Within PBEsol, Sc₂InAlN₄ (P2/m, no. 10) (remark: doubtful: two programs disagree under PBEsol) is found to have a m_h* (harmonic average over directions) of 0.842 m_0.
antiperovskite Sr3SnO (Pm-3m) was studied in HSE06, where its calculated energy gap equals 0.19 eV.
Within WC, Ta₂Nb₃V (R3̄m, no. 166) is found to have an electronic density of states near the Fermi level (within about 0.2 eV) of 0.964 states/eV per atom.
La2AsTe (R3m) was studied in PBEsol, where its θ_D^el equals 237.0 K.